{"compound": "ordered Zn0.25Hg0.75Te0.25Se0.75", "space_group": "Cm", "method": "DFT-r2SCAN", "remark": "without LO-TO splitting", "highest optical phonon frequency at Γ [cm-1]": 200}
{"compound": "Ta10MoW", "space_group": "C2/m", "system": "-0.75% biaxial strain in the (001) plane", "method": "DFT-PBEsol", "remark": "without LO-TO splitting", "highest optical phonon frequency at Γ [cm-1]": 204}
{"compound": "PtAl6Si2", "space_group": "P-62m", "method": "MACE-MPA-0 (machine-learned potential)", "remark": "without LO-TO splitting", "highest optical phonon frequency at Γ [cm-1]": 337}
{"compound": "rhombohedral LaAlO3", "system": "+2% axial strain in the [11-20] direction", "method": "DFT-r2SCAN", "remark": "without LO-TO splitting", "highest optical phonon frequency at Γ [cm-1]": 757}
{"compound": "Mn3Co", "space_group": "Pm-3m", "method": "DFT-PBEsol", "remark": "doubtful; without LO-TO splitting", "highest optical phonon frequency at Γ [cm-1]": 229}
{"compound": "CsBeBrCl2", "space_group": "Cc", "system": "+1.2% axial strain in the [100] direction", "method": "DFT-PBEsol", "remark": "without LO-TO splitting", "highest optical phonon frequency at Γ [cm-1]": 596}
{"compound": "Sc2Se", "space_group": "P6_3mc", "method": "DFT-r2SCAN", "remark": "without LO-TO splitting", "highest optical phonon frequency at Γ [cm-1]": 237}
{"compound": "CuBi3O6", "space_group": "P2/m", "method": "MACE-MPA-0 (machine-learned potential)", "remark": "without LO-TO splitting", "highest optical phonon frequency at Γ [cm-1]": 525}
{"compound": "BaSiS3", "space_group": "C2/m", "method": "DFT-PBEsol", "remark": "without LO-TO splitting", "highest optical phonon frequency at Γ [cm-1]": 579}
{"compound": "YZn2Ge", "space_group": "P4/mmm", "system": "under biaxial strain of +0.8% in the (001) plane", "method": "DFT-HSE06", "remark": "without LO-TO splitting", "highest optical phonon frequency at Γ [cm-1]": 213}
{"compound": "Mg2Si2Bi3Sb", "space_group": "C2", "method": "SevenNet-l3i5 (machine-learned potential)", "remark": "without LO-TO splitting", "highest optical phonon frequency at Γ [cm-1]": 291}
{"compound": "Ga2AlB3N2Sb4", "space_group": "Cm", "method": "DFT-r2SCAN", "remark": "without LO-TO splitting", "highest optical phonon frequency at Γ [cm-1]": 1160}
{"compound": "BaLuO6Br", "space_group": "P312", "method": "r2SCAN+D4", "remark": "without LO-TO splitting", "highest optical phonon frequency at Γ [cm-1]": 637}
{"compound": "TiMo3Se2Te6", "space_group": "P3m1", "system": "-1% axial strain in the [1-100] direction", "method": "rVV10", "remark": "without LO-TO splitting", "highest optical phonon frequency at Γ [cm-1]": 300}
{"compound": "AgCdVSO3", "space_group": "P1", "system": "on the lattice of AgZnVSO3", "method": "MACE-MPA-0 (machine-learned potential)", "remark": "without LO-TO splitting", "highest optical phonon frequency at Γ [cm-1]": 812}
{"compound": "YCuOS", "space_group": "P4/nmm", "system": "external pressure of 5 GPa", "method": "PET-OMat-S (machine-learned potential)", "remark": "without LO-TO splitting", "highest optical phonon frequency at Γ [cm-1]": 554}